Crystal, Space group, Case, Method, Remark, Substitution energy [eV]
Cu3FeSe4, P-43m, "Ga_Fe, 1 in 4", r2SCAN, -, 0.34
Sc3PtNi2, P4/mmm, "Lu_Sc (8-fold site), 1 in 12", PBEsol, -, 0.14
niobia (Nb2O5), P-1, "Sn_Nb, 1 in 8", PBEsol, doubtful: it relaxed to a cell whose proportions differ from the given one's by over 8%, 5.81
Ti5Si2Bi, Fmmm, "Pb substituting for Si, 1 in 8", r2SCAN, -, 2.58
germanium(II) sulfide (GeS), Amm2, "Sb_Ge (4-fold site), 1 in 12", LDA, doubtful: it includes the strain energy of another functional's geometry, 0.38
Sc4HfRu, P4/mmm, "W_Sc (13-fold site), 1 in 16", MACE-MPA-0 (machine-learned potential), -, 1.59
Zr3GaN2, P63/mmc, "Al_Ga, 1 in 6", r2SCAN+SOC, doubtful: it includes the strain energy of another functional's geometry, 0.25
L10 AuCu, P4/mmm, "Sc_Cu, 1 in 16", HSE06, doubtful: it relaxed to a cell whose proportions differ from the given one's by over 8%, -1.62
Cu3Au-type MnPt3, -, "Bi_Mn, 1 in 8", PET-OMat-S (machine-learned potential), -, 1.50
chalcopyrite ZGP, I-42d, "As_Zn, 1 in 8", r2SCAN, -, 3.48
dicalcium stannate (Ca2SnO4), Pbam, "Ba_Ca, 1 in 8", r2SCAN, -, 1.67
CsLiHgSe2, Cmme, "Cu_Hg, 1 in 6", PET-OMat-S (machine-learned potential), -, 0.61
TiCoPtAl, I-4m2, "Hf substituting for Ti, 1 in 8", PET-MAD-S 1.6 (machine-learned potential), -, 0.16
Cu3Sn, P63/mmc, "Hf substituting for Cu, 1 in 18", optB88-vdW, doubtful: it includes the strain energy of another functional's geometry, 0.10
LaCoNiAs2, Cmme, "Ga_As (4-fold site), 1 in 12", r2SCAN-L, doubtful: it includes the strain energy of another functional's geometry, 0.70
PtCu3, Pm-3m, "Mo_Pt, 1 in 8", HSE06, -, 3.35
TiMo3Se8, P-6m2, "As substituting for Se (site 2 of 4), 1 in 24", r2SCAN, doubtful: it includes the strain energy of another functional's geometry, 1.51
YPdAs, P31m, "Mg_As (next to 3 Pd and 6 Y), 1 in 9", PBEsol, -, 3.80
Ca2Cu3ZnGa4, P-4m2, "Al substituting for Ga (site 3 of 3), 1 in 16", optB88-vdW, doubtful: it includes the strain energy of another functional's geometry, 0.16
Sn2Ge2Si3, P1, "Sb_Si (site 5 of 6), 1 in 12", rev-vdW-DF2, doubtful: it includes the strain energy of another functional's geometry, 0.56
HgSe2Zn, P-4m2, "substitutional B impurity at the Zn site, substituted fraction x = 1/8", PBEsol, -, 2.65
AgCuIn2Se4, I-42m, "Sb_Se, 1 in 16", HSE06, -, 1.74
NbMo5PtAg, Pmm2, "Au_Ag, 1 in 4", HSE06, -, -1.07
In7AlP2Sb6, Pm, "Mg_In (site 3 of 7), 1 in 14", PBEsol, -, -0.18